DFT results

With r2SCAN+rVV10, we obtain for a surface W atom (bonded to 10 W, and to Hf of the adsorbate; level with the adsorbate-free surface's top heavy atom) beside the adsorbed product of the step HfCl4 → HfCl3* + Cl* on bare W(110) (coverage 0.88 per nm²) (remark: the product may have lower forms) a length of the shortest tungsten–tungsten bond of 2.67 Å, a d$_{max}$(W–W) of 3.25 Å and a substrate–adsorbate bond distance d(W–Hf) of 2.76 Å.